crystal	symmetry	system	theory	remark	result
the reaction CH2* → CH* + H* on N/Ti-terminated TiN(100)	-	-	RPBE//rev-vdW-DF2	not checked against measurements	ΔE_rxn (species adsorbed separately) 0.76 eV
baddeleyite-type hafnium oxide	-	B interstitial defect	DD-RSH-CAM	a lower state may be missing; this method missed its lab check	E(+1/+3) - E_VBM 4.63 eV; E_CBM - E(+1/+3) 2.15 eV; E(-1/+1) - E_VBM 5.66 eV; E_CBM - E(-1/+1) 1.12 eV
free pair of neutral argon and cadmium atoms	-	lowest-lying state found, measured from the free-atom dissociation limit	scalar-relativistic LDA	not checked against measurements	interatomic potential at 1.3 Å 40.19 eV; interatomic potential at 1.4 Å 27.57 eV; interatomic potential at 1.5 Å 18.95 eV; interatomic potential at 1.6 Å 13.06 eV; interatomic potential at 1.8 Å 6.315 eV; interatomic potential at 2 Å 3.125 eV
α-cristobalite SiO2(101) with 4.9 single silanols per nm²	-	etch step (*O)3SiF + HF(g) → (*O)2SiF2 + *OH (HF breaking the Si-O back bond, with a neighbouring group of the surface as the proton's relay), 1.63 nm² cell	rev-vdW-DF2//r2SCAN+rVV10	r2SCAN+rVV10 missed its lab check on barriers	activation energy from the adsorbed state 1.82 eV; TS energy relative to separated reactants 1.21 eV; reverse activation energy 0.85 eV
hydroxylated monoclinic ZrO2(-111), with 4.5 bridging OH per nm², carrying the product of O-H* + RuCp2 → O-Ru(C5H5)* + CpH	-	reaction Ru(C5H5)* + H2 → RuH* + CpH, 1.33 nm² supercell	HSE06-D3(BJ)//r2SCAN+rVV10	not checked against measurements; a lower path may exist; the precursor's own reaction is doubtful	activation barrier from the adsorbed state 2.16 eV; TS energy relative to separated reactants 2.06 eV
gaseous HtBu-amd	-	name: N,N'-di-tert-butylacetamidine	binary-encounter-Bethe (BEB) theory on Hartree-Fock orbitals with an ωB97M-V threshold	not checked against measurements	electron-impact TICS at 50 eV 27.8 Å²; electron-impact TICS at 70 eV 29.8 Å²; electron-impact TICS at 100 eV 29.2 Å²; electron-impact TICS at 200 eV 23.3 Å²; electron-impact TICS at 500 eV 13.7 Å²; electron-impact TICS at 1000 eV 8.31 Å²
the gas-phase dissociative ionization e⁻ + Se(OMe) → Se + OCH3⁺ (rearranged) + 2 e⁻	-	-	r2SCAN-D4//ωB97X-D3(BJ)	not checked against measurements	thermodynamic energy threshold E_thr at 0 K 9.77 eV
gaseous AlMe2(nPr)	-	name: dimethyl(propyl)aluminium	binary-encounter-Bethe (BEB) theory on Hartree-Fock orbitals with an ωB97M-V threshold	not checked against measurements	electron-impact TICS at 70 eV 17.4 Å²; electron-impact TICS at 100 eV 16.7 Å²; electron-impact TICS at 200 eV 13.0 Å²; electron-impact TICS at 500 eV 7.46 Å²; electron-impact TICS at 1000 eV 4.49 Å²
the reaction N2H4* → 2 NH2* on Mo(110) precovered with 2.3 (Cp) per nm²	-	1.75 nm² cell	r2SCAN+rVV10//rev-vdW-DF2	not checked against measurements	ΔE_rxn (species adsorbed separately) -3.02 eV
amorphous InGaZnO4 (cooled at 3 K/ps)	-	Ga atom (bonded to 5 O; 3.51 Å from the defect) at interstitial H (charge -1; as a hydroxyl; nearest metals Ga at 2.4 Å, In at 2.5 Å, In at 2.8 Å, In at 3.2 Å and Zn at 3.3 Å)	r2SCAN meta-GGA	not checked against measurements; a learned potential made the glass; it may ionize in a larger cell; metals trap two of the electrons, and in HSE06 such forms are almost never as stable as charge +1; includes a lasting rearrangement of the glass; without the cell's charged background, about 0.2 eV higher per unit of positive charge; with the core hole its sign may differ	initial-state chemical shift of the Ga 1s binding energy from its mean in the defect-free film -0.07 eV; Ga 1s binding energy shift without final-state effects, relative to the same atom in the absence of the defect 0.05 eV
gaseous HfCp2H	-	name: bis(cyclopentadienyl)hydridohafnium	ωB97X-D3(BJ)	-	vibrational zero-point energy 4.765 eV
beta-silicon nitride	P63/m	Si vacancy, charge -3, spin 1/2, about Cs symmetry, nucleus: N with 2 Si at 1.65 to 1.66 Å, with the most spin	r2SCAN on HSE06 geometries	-	¹⁴N nuclear quadrupole coupling constant 4.70 MHz; ∫(ρ↑ − ρ↓) dV over the atom's Voronoi cell 0.705 electrons